First-principles data

[r²SCAN+SOC] RhTiSi (space group Pnma), (100) surface plane, d_slab = 9.3 Å: density of states within about 0.2 eV of the Fermi level = 0.622 states/eV per atom
[r²SCAN] Al2ZnW (space group I-4m2), (100) surface plane, d_slab = 5.5 Å: density of states within about 0.2 eV of the Fermi level = 0.752 states/eV per atom
[r²SCAN] Ag2CuSnSe4 (space group I-42m), (100) surface, 8.5 Å film: density of states within about 0.2 eV of the Fermi level = 0.456 states/eV per atom
[r²SCAN] TaHfCN (space group P3m1), (11-20) surface plane, d_slab = 6.2 Å: density of states within about 0.2 eV of the Fermi level = 0.495 states/eV per atom
[vdW-DF-cx] Al2Rh3Mo (space group P4/mmm), (110) surface plane, d_slab = 4.0 Å (remark: doubtful): density of states within about 0.2 eV of the Fermi level = 1.019 states/eV per atom
[r²SCAN+D3(BJ)-ATM] Mg4ZnIn5 (space group P-1), (100) surface, 10.1 Å film: density of states within about 0.2 eV of the Fermi level = 0.347 states/eV per atom
[r²SCAN] SrMg5Pd2 (space group Immm), (010) surface, 12.2 Å film (remark: doubtful): density of states within about 0.2 eV of the Fermi level = 0.486 states/eV per atom
[LDA] Bi4Ni (space group P4/nbm), (100) surface plane, d_slab = 9.7 Å: density of states within about 0.2 eV of the Fermi level = 0.564 states/eV per atom